Formula & Space group & Functional & Result \\
\hline
CrF4K & Cmcm, no. 63 & r2SCAN+U & formation energy -3.11 eV/atom \\
Ni7Pd & P-6m2, no. 187 & DFT (r2SCAN) & nearest neighbours (Ni–Ni) 2.43 Å; nearest neighbours (Ni–Pd) 2.49 Å \\
AlGe6SiTi4 & I-4m2, no. 119 & DFT (r2SCAN) & volume 15.7 Å³/atom \\
Zr4Ga3Ge & Pmm2 & DFT (r2SCAN) & elastic constant (C11) 224 GPa; elastic constant (C12) 101 GPa; elastic constant (C13) 49.5 GPa; elastic constant (C22) 187 GPa; elastic constant (C23) 69.5 GPa; elastic constant (C33) 286 GPa \\
Ge3Ni12Zn & P4/mmm, no. 123 & DFT (r2SCAN) & states at the Fermi level per eV per atom of its element (Ni 3d) 0.69; states at the Fermi level per eV per atom of its element (Zn 3d) 0.011; states at the Fermi level per eV per atom of its element (Ge 4s) 0.024; states at the Fermi level per eV per atom of its element (Ge 4p) 0.10 \\
Ge2NiPt3 & Ibam, no. 72 & DFT (r2SCAN) & quadrupole coupling size (Ge) 34.6 MHz; highest NQR line (Ge) 5.69 MHz \\
Ca2Sb & I4/mmm, no. 139 & r2SCAN+rVV10 shifted to the HSE06 gap & calculated onset above band gap 0.20 eV; onset of direct absorption at 10 per μm 1.71 eV; direct absorption at 589 nm 24 per μm; efficiency of an ideal solar cell 0.5 μm thick by direct absorption 9.9 % \\
Co5Ir & Pmmn, no. 59 & DFT (r2SCAN) & states at the Fermi level 0.68 per eV per atom \\